Calculations on NaLiSO4 (space group P63) with DFT (r2SCAN) yield a CBM effective mass of 0.61 m₀.
Calculations on GeSi5 (space group Imm2) ([001] axis strained uniaxially by +1%) with Tersoff (force field) yield a frequency of the lowest Γ-point optical mode (negative values denote imaginary frequencies) of 169.6 cm⁻¹.
With DFT (LDA), we obtain for MnFe2Pt4Ni5 (space group Pmm2) (+2% equibiaxial strain in (100)) a cell length a of 3.532 Å, a lattice parameter b of 3.713 Å, a c lattice constant of 11.20 Å, a crystallographic density D_x of 14.02 g/cm³, an average nearest-neighbor distance ⟨d_NN⟩ of 2.532 Å and a shortest center-to-vertex distance in the Fe coordination polyhedron of 2.490 Å.
Calculations on face-centered cubic titanium (under 2 GPa) with DFT-PBE yield an electronic DOS in a window of about ±0.2 eV centered on the Fermi energy of 1.688 states/eV per atom, a mean Fermi velocity ⟨v_F⟩ of 3.444 10⁵ m/s and an enthalpy with the P6/mmm phase taken as zero of 67.87 meV per atom.
With DFT-PBE, we obtain for Co2IrNiAs2 (space group P-62m) (+1% equibiaxial strain in (0001)) a magnetic moment per atom of 0.16 μB per atom.
Calculations on In6GaSb7 (space group R3m) (+1.6% equibiaxial strain in (0001)) with PET-OMAD-S (machine-learned potential) yield a volume of 34.5 Å3/atom.
With DFT (r2SCAN), we obtain for TiSSe (space group P3m1) an electronic DOS in a window of about ±0.2 eV centered on the Fermi energy of 0.182 states/eV per atom and a mean Fermi velocity ⟨v_F⟩ of 3.563 10⁵ m/s.
Calculations on BaAg5 (space group P6/mmm) with MACE-MPA-0 (machine-learned potential) yield a frequency of the lowest Γ-point optical mode (negative values denote imaginary frequencies) of 33.08 cm⁻¹.